DFT results

Task: estimate the DFT (LDA) result for the (100) surface plane of GaIn₂P₃ (space group Imm2, orthorhombic) (t_film = 8.0 Å).
Answer: mean distance to the nearest neighbour 2.387 Å, distance between the film's outermost nuclei 6.541 Å and shortest distance between two atoms 2.302 Å

Q: What does DFT-r2SCAN give for the (110) surface plane of fcc Ac (t_film = 11.7 Å)?
A: The work function is 2.73 eV.

Q: What does DFT (LDA) give for Bi2Sb2As3Br3 (space group Cm)?
A: The density of states within about 0.2 eV of the Fermi level is 0.274 states/eV per atom.

Q: What does DFT-PBE give for GaLuO₃ (space group R3c, rhombohedral)?
A: The static permittivity is 16.9.

Task: estimate the PW91 result for AuLaO₂ (space group R-3m, rhombohedral).
Answer: theoretical band gap 2.63 eV

Task: estimate the PBEsol+D3 result for the (100) surface plane of AlLaO₃ (space group I4/mcm, tetragonal) (t_film = 5.4 Å) (remark: doubtful: it includes the strain energy of another functional's geometry).
Answer: surface energy 1.77 J/m2

Task: estimate the optB86b-vdW result for the (11-20) surface plane of GaLiTe₂ (space group R3m, rhombohedral) (t_film = 8.7 Å).
Answer: ionization energy 5.38 eV

Q: What does DFT-PBEsol give for a C dopant on a N site (CN) (next to 6 Hf) in ZrHfN₂ (space group P-6m2, hexagonal) (C doping level: 16.7%)?
A: The density of states within about 0.4 eV of the Fermi level is 0.263 states/eV per atom.

Task: estimate the DFT-PBEsol result for a 2D sheet of TaS₂.
Answer: lattice constant a 3.298 Å and height between the outermost atoms 3.118 Å

Task: estimate the DFT-PBEsol result for the (010) surface of SnHfS3 (space group Pnma) (5.5 Å film).
Answer: theoretical band gap 1.52 eV

Q: What does DFT-PBEsol give for the (10-10) surface plane of L11 CuNi (t_film = 4.3 Å)?
A: The density of states within about 0.2 eV of the Fermi level is 1.169 states/eV per atom and the spin polarisation near the Fermi level is -60.08 %.

Q: What does SCAN give for vacancy-ordered double perovskite Rb2TiCl6 (space group Fm-3m) (remark: doubtful: it includes the strain energy of another functional's geometry)?
A: The energy of formation is -2.11 eV/atom.
As measured, it has a formation enthalpy of -1767 kJ/mol.